{"formula": "1T-tin(IV) selenide", "sg": "P-3m1, trigonal", "xc": "r2SCAN+D3(BJ)", "energy relative to the P21/c structure [meV/atom]": -86.51}
{"formula": "1T-PtSe2", "sg": "P-3m1", "xc": "vdW-DF2", "remark": "doubtful: it includes the strain energy of another functional's geometry", "energy relative to the P21/c structure [meV/atom]": -112.9}
{"formula": "orthorhombic Cs₂HfO₃", "sg": "Cmce, orthorhombic", "xc": "r²SCAN", "energy relative to the P21/c structure [meV/atom]": -23.82}
{"formula": "cubic TCNE", "sg": "Pm-3m, cubic", "xc": "rVV10", "remark": "doubtful: two programs disagree under rVV10", "energy relative to the P21/c structure [meV/atom]": -148.6}